First-principles data

4H-silicon carbide, S on the C site complexed with a Si-on-C antisite defect by HSE06 (remark: shallow levels aren't counted) → highest stable q 2 e, minimum stable charge 0 e
YCuAgIn(111) slab (space group F-43m, #216), terminated by a half-occupied layer of Cu, with In beneath by r2SCAN → E_vac − EF 4.2 eV
W3Te2Se4 (space group P-6m2), interstitial H, in the growth that favours it most by r²SCAN+rVV10 with HSE06 band edges → formation energy E_f of the defect with charge +1 for a Fermi level at the top of the valence band 0.28 eV, formation energy E_f of the defect with charge 0 for a Fermi level at the top of the valence band 1.32 eV
BiInTeS2 (space group P21/m), Te vacancy, in the growth that favours it most by r²SCAN+rVV10 with HSE06 band edges (remark: further charges may be stable) → formation energy with the Fermi level at midgap 0.85 eV
Ba2CaO2F2(103) slab (space group I4/mmm, #139), terminated by a half-occupied layer of O, with F beneath, from the bulk band edges by r2SCAN → ionization potential (IP) 3.9 eV
CuMg4O5(110) slab (space group I4/mmm, #139), CuMg4O5-terminated, with CuMg4O5 beneath by r2SCAN → E_vac − EF 3.6 eV
Mg2AsN3 (space group Cmc21, #36), neutral As vacancy, As-rich by r2SCAN (remark: ends as N on As's site beside a vacancy of N) → defect formation enthalpy ΔHf 5.6 eV
Gd3GaO6(010) slab (space group Cmc21, #36), terminated by 2 O, with O beneath, from the bulk band edges by HSE06 → ionization potential (IP) 7.6 eV
bixbyite yttria, Sn on the Y site, site 8a at 0 0 0 by r²SCAN with HSE06 band edges → free-to-bound emission linewidth at room temperature (hole capture in charge state -1) 0.68 eV
C (space group Fd-3m), self-trapped hole by r2SCAN (remark: no self-trapped carrier was found) → trapping energy E_trap 0.00 eV
ordered ZnGeAs1.5P0.5 (space group C2, #5), vanadium on the Zn site by r²SCAN with HSE06 band edges → ZPL (h⁺ capture at q = 0) 0.74 eV, relaxation energy for hole capture in charge state 0 0.15 eV, mean phonon energy of the q → q + 1 hole-capture transition with q = 0 23 meV, lower bound on the HR factor for hole capture at charge 0 6.4, classical barrier ΔEb for non-radiative hole capture in the 0 charge state 0.58 eV, peak photon energy emitted if hole capture by the 0 charge state is radiative 0.59 eV
C22H8F8 (space group P-1), H vacancy, site 2i at 0.52 0.44 0.86 by r²SCAN+rVV10 with HSE06 band edges → unpaired electron count at charge 0 1, unpaired electron count at charge -1 0.00
LiTlNd2Mo4O16 (space group C2/c), self-trapped hole by r2SCAN → trapping energy E_trap 0.63 eV, Et − Ev 1.52 eV, distortion energy E_dist 0.89 eV, hopping barrier 0.21 eV
strontium hafnate (space group Pnma, #62), H in an interstitial position, in the growth that favours it most by r²SCAN with HSE06 band edges → formation energy E_f of the defect with charge +1 for a Fermi level at the top of the valence band -1.70 eV, formation energy E_f of the defect with charge -1 for a Fermi level at the top of the valence band 6.60 eV
ferroelectric orthorhombic hafnia, La on the Hf site by HSE06 (remark: the host may rearrange around La_Hf(+1); the host may rearrange around La_Hf(+2)) → ε(2+/+) − Ev 0.38 eV, Ec − ε(2+/+) 5.70 eV
CuAl(Te0.625S0.375)2 (space group I-42d, #122), disordered solid solution by HSE06 → energy of the lowest conduction band near the k-point (0.06, 0, 1) above the valence-band top 2.32 eV
tritin tetroxide (space group P42/mbc, #135), O vacancy, site 8g at 0.33 0.83 0.25 by DD-RSH-CAM (remark: further charges may be stable) → ε(2+/+) − Ev 0.91 eV, Ec − ε(2+/+) 1.99 eV, ε(+/0) − Ev 1.05 eV, Ec − ε(+/0) 1.86 eV, ε(0/−) − Ev 2.35 eV, Ec − ε(0/−) 0.56 eV
sodium hydrogen selenate(011) slab (space group P21/c, #14), O-terminated, with O and O beneath by r2SCAN → displacement of surface oxygen atoms away from the middle of the slab -0.01 Å
Mn3ZnC(111) slab (space group Pm-3m, #221), Mn3Zn-terminated, with C beneath by r2SCAN → E_vac − EF 4.5 eV
Mg3In(10-10) slab (space group P63/mmc, #194), terminated by 2 Mg, with MgIn beneath by r2SCAN → E_vac − EF 3.7 eV
Mo(Se0.375S0.625)2 (space group P63/mmc, #194), disordered solid solution by HSE06 → theoretical electronic band gap Eg with SOC included 1.45 eV, theoretical band gap bowing parameter -0.02 eV
bulk Janus 3R-molybdenum sulfide selenide, neutral S vacancy, S-rich by r²SCAN+rVV10 → defect formation enthalpy ΔHf 3.3 eV
CsCl-type TiIr(111) slab, Ti-terminated, with Ir beneath by r2SCAN → E_vac − EF 2.8 eV
ZnGa2GeN4 (space group I-42m, #121), Ge vacancy by r²SCAN with HSE06 band edges (remark: further charges may be stable) → ZPL (h⁺ capture at q = 0) 1.70 eV, relaxation energy for hole capture in charge state 0 0.58 eV, mean phonon energy of the q → q + 1 hole-capture transition with q = 0 61 meV, lower bound on the HR factor for hole capture at charge 0 9.6, classical barrier ΔEb for non-radiative hole capture in the 0 charge state 0.53 eV, peak photon energy emitted if hole capture by the 0 charge state is radiative 1.11 eV